## La2Rh3AuAs4 [P-4m2]
r2SCAN results
interband imaginary permittivity ε″ at 0.5 eV: 51
interband imaginary permittivity ε″ at 0.75 eV: 30
interband imaginary permittivity ε″ at 1 eV: 23
interband imaginary permittivity ε″ at 1.25 eV: 24
interband imaginary permittivity ε″ at 1.5 eV: 20
interband imaginary permittivity ε″ at 2 eV: 12

## Li6Eu2P5 [I4/mmm]
r2SCAN results
interband imaginary permittivity ε″ at 3 eV: 7.8
interband imaginary permittivity ε″ at 5 eV: 8.4

## La3Ru2B2N3 [I4/mmm]
r2SCAN results
interband imaginary permittivity ε″ at 3 eV: 9.8
interband imaginary permittivity ε″ at 5 eV: 6.1

## Co3Ni [P4/mmm]
r2SCAN results
interband imaginary permittivity ε″ at 0.5 eV: 74
interband imaginary permittivity ε″ at 0.75 eV: 58
interband imaginary permittivity ε″ at 1 eV: 31
interband imaginary permittivity ε″ at 1.25 eV: 22
interband imaginary permittivity ε″ at 1.5 eV: 23
interband imaginary permittivity ε″ at 2 eV: 18

## Ca3Ni2Cu2Sb4 [P-3m1]
r2SCAN results
interband imaginary permittivity ε″ at 0.5 eV: 18
interband imaginary permittivity ε″ at 0.75 eV: 13
interband imaginary permittivity ε″ at 1 eV: 12
interband imaginary permittivity ε″ at 1.25 eV: 14
interband imaginary permittivity ε″ at 1.5 eV: 13
interband imaginary permittivity ε″ at 2 eV: 6.2

## Ir4Pt [I4/m]
r2SCAN results
interband imaginary permittivity ε″ at 3 eV: 17
interband imaginary permittivity ε″ at 5 eV: 5.7

## ScMgB [R-3m]
r2SCAN results
interband imaginary permittivity ε″ at 0.5 eV: 69
interband imaginary permittivity ε″ at 0.75 eV: 32
interband imaginary permittivity ε″ at 1 eV: 22
interband imaginary permittivity ε″ at 1.25 eV: 18
interband imaginary permittivity ε″ at 1.5 eV: 13
interband imaginary permittivity ε″ at 2 eV: 15

## Sc3PdGa3Si2 [P-62m]
r2SCAN results
interband imaginary permittivity ε″ at 0.5 eV: 38
interband imaginary permittivity ε″ at 0.75 eV: 22
interband imaginary permittivity ε″ at 1 eV: 24
interband imaginary permittivity ε″ at 1.25 eV: 23
interband imaginary permittivity ε″ at 1.5 eV: 22
interband imaginary permittivity ε″ at 2 eV: 24

## PdAlSi [F-43m]
r2SCAN results
interband imaginary permittivity ε″ at 0.5 eV: 30
interband imaginary permittivity ε″ at 0.75 eV: 5.9
interband imaginary permittivity ε″ at 1 eV: 2.2
interband imaginary permittivity ε″ at 1.25 eV: 1.3
interband imaginary permittivity ε″ at 1.5 eV: 1.0
interband imaginary permittivity ε″ at 2 eV: 2.5

## SrCaTiNbO6 [F-43m]
r2SCAN+U results
interband imaginary permittivity ε″ at 0.5 eV: 0.82
interband imaginary permittivity ε″ at 0.75 eV: 0.22
interband imaginary permittivity ε″ at 1 eV: 0.08
interband imaginary permittivity ε″ at 1.25 eV: 0.03
interband imaginary permittivity ε″ at 1.5 eV: 0.02
interband imaginary permittivity ε″ at 2 eV: 0.01

## Ag4AuBi [Pmma]
r2SCAN results
interband imaginary permittivity ε″ at 0.5 eV: 81
interband imaginary permittivity ε″ at 0.75 eV: 62
interband imaginary permittivity ε″ at 1 eV: 46
interband imaginary permittivity ε″ at 1.25 eV: 41
interband imaginary permittivity ε″ at 1.5 eV: 34
interband imaginary permittivity ε″ at 2 eV: 20

## Zr4BN [Imma]
r2SCAN results
interband imaginary permittivity ε″ at 0.5 eV: 47
interband imaginary permittivity ε″ at 0.75 eV: 44
interband imaginary permittivity ε″ at 1 eV: 44
interband imaginary permittivity ε″ at 1.25 eV: 34
interband imaginary permittivity ε″ at 1.5 eV: 24
interband imaginary permittivity ε″ at 2 eV: 15

## Sc2AgZn3 [Pmm2]
r2SCAN results
interband imaginary permittivity ε″ at 3 eV: 7.6
interband imaginary permittivity ε″ at 5 eV: 9.7

## CaMgAgGe2 [I-4m2]
r2SCAN results
interband imaginary permittivity ε″ at 3 eV: 11
interband imaginary permittivity ε″ at 5 eV: 8.3

## VFe4Rh [F-43m]
r2SCAN results
interband imaginary permittivity ε″ at 0.5 eV: 59
interband imaginary permittivity ε″ at 0.75 eV: 62
interband imaginary permittivity ε″ at 1 eV: 54
interband imaginary permittivity ε″ at 1.25 eV: 41
interband imaginary permittivity ε″ at 1.5 eV: 35
interband imaginary permittivity ε″ at 2 eV: 27

## CaIrO3 [R-3c]
r2SCAN results
interband imaginary permittivity ε″ at 0.5 eV: 22
interband imaginary permittivity ε″ at 0.75 eV: 6.7
interband imaginary permittivity ε″ at 1 eV: 2.6
interband imaginary permittivity ε″ at 1.25 eV: 1.0
interband imaginary permittivity ε″ at 1.5 eV: 0.52
interband imaginary permittivity ε″ at 2 eV: 2.7

## D022 NbAl3
r2SCAN results
interband imaginary permittivity ε″ at 0.5 eV: 8.2
interband imaginary permittivity ε″ at 0.75 eV: 11
interband imaginary permittivity ε″ at 1 eV: 12
interband imaginary permittivity ε″ at 1.25 eV: 12
interband imaginary permittivity ε″ at 1.5 eV: 13
interband imaginary permittivity ε″ at 2 eV: 29

## AuAs2 [C2/c]
r2SCAN results
interband imaginary permittivity ε″ at 3 eV: 17
interband imaginary permittivity ε″ at 5 eV: 9.1

## Nb2Ru3In2 [R-3m]
r2SCAN results
interband imaginary permittivity ε″ at 0.5 eV: 45
interband imaginary permittivity ε″ at 0.75 eV: 36
interband imaginary permittivity ε″ at 1 eV: 22
interband imaginary permittivity ε″ at 1.25 eV: 18
interband imaginary permittivity ε″ at 1.5 eV: 19
interband imaginary permittivity ε″ at 2 eV: 21

## Ca3Ga4Al4 [Immm]
r2SCAN results
interband imaginary permittivity ε″ at 0.5 eV: 33
interband imaginary permittivity ε″ at 0.75 eV: 34
interband imaginary permittivity ε″ at 1 eV: 33
interband imaginary permittivity ε″ at 1.25 eV: 38
interband imaginary permittivity ε″ at 1.5 eV: 43
interband imaginary permittivity ε″ at 2 eV: 35

## AgAuZnAl [F-43m]
r2SCAN results
interband imaginary permittivity ε″ at 0.5 eV: 31
interband imaginary permittivity ε″ at 0.75 eV: 6.2
interband imaginary permittivity ε″ at 1 eV: 2.2
interband imaginary permittivity ε″ at 1.25 eV: 3.2
interband imaginary permittivity ε″ at 1.5 eV: 21
interband imaginary permittivity ε″ at 2 eV: 24

## Mn3Pt [I4/mmm]
r2SCAN results
interband imaginary permittivity ε″ at 3 eV: 16
interband imaginary permittivity ε″ at 5 eV: 7.8

## TaMnCoIr [Pmmm]
r2SCAN results
interband imaginary permittivity ε″ at 3 eV: 25
interband imaginary permittivity ε″ at 5 eV: 14

## Sr6PdPt [Amm2]
r2SCAN+rVV10 results
interband imaginary permittivity ε″ at 3 eV: 4.4
interband imaginary permittivity ε″ at 5 eV: 2.7

## Ni2IrSi [P4/mmm]
r2SCAN results
interband imaginary permittivity ε″ at 0.5 eV: 57
interband imaginary permittivity ε″ at 0.75 eV: 48
interband imaginary permittivity ε″ at 1 eV: 52
interband imaginary permittivity ε″ at 1.25 eV: 52
interband imaginary permittivity ε″ at 1.5 eV: 38
interband imaginary permittivity ε″ at 2 eV: 34

## RuPtGaAl [F-43m]
r2SCAN results
interband imaginary permittivity ε″ at 0.5 eV: 19
interband imaginary permittivity ε″ at 0.75 eV: 26
interband imaginary permittivity ε″ at 1 eV: 24
interband imaginary permittivity ε″ at 1.25 eV: 22
interband imaginary permittivity ε″ at 1.5 eV: 18
interband imaginary permittivity ε″ at 2 eV: 15

## Sr4BiP2 [I-42d]
r2SCAN+rVV10 results
interband imaginary permittivity ε″ at 0.5 eV: 23
interband imaginary permittivity ε″ at 0.75 eV: 8.6
interband imaginary permittivity ε″ at 1 eV: 7.1
interband imaginary permittivity ε″ at 1.25 eV: 3.3
interband imaginary permittivity ε″ at 1.5 eV: 1.5
interband imaginary permittivity ε″ at 2 eV: 0.19

## RuSbTe [Pmn21]
r2SCAN results
interband imaginary permittivity ε″ at 0.5 eV: 3.5
interband imaginary permittivity ε″ at 0.75 eV: 3.7
interband imaginary permittivity ε″ at 1 eV: 6.8
interband imaginary permittivity ε″ at 1.25 eV: 8.2
interband imaginary permittivity ε″ at 1.5 eV: 9.7
interband imaginary permittivity ε″ at 2 eV: 11

## ZnIn3 [R-3m]
r2SCAN results
interband imaginary permittivity ε″ at 3 eV: 6.7
interband imaginary permittivity ε″ at 5 eV: 1.1

## La4RhPt2 [C2/m]
r2SCAN results
interband imaginary permittivity ε″ at 3 eV: 11
interband imaginary permittivity ε″ at 5 eV: 8.0

## Y4AuTe2S [P2/m]
r2SCAN+rVV10 results
interband imaginary permittivity ε″ at 0.5 eV: 37
interband imaginary permittivity ε″ at 0.75 eV: 30
interband imaginary permittivity ε″ at 1 eV: 21
interband imaginary permittivity ε″ at 1.25 eV: 15
interband imaginary permittivity ε″ at 1.5 eV: 9.7
interband imaginary permittivity ε″ at 2 eV: 6.7

## Ta2RhAu [P4mm]
r2SCAN results
interband imaginary permittivity ε″ at 0.5 eV: 32
interband imaginary permittivity ε″ at 0.75 eV: 39
interband imaginary permittivity ε″ at 1 eV: 30
interband imaginary permittivity ε″ at 1.25 eV: 34
interband imaginary permittivity ε″ at 1.5 eV: 19
interband imaginary permittivity ε″ at 2 eV: 25